DFT results

Formula; Symmetry; System; Theory; Formation energy [eV]
Sn2Ge5Si; R3m; neutral Si vacancy, 32-atom cell, from the pure elements; PET-OMat-S (machine-learned potential); 1.27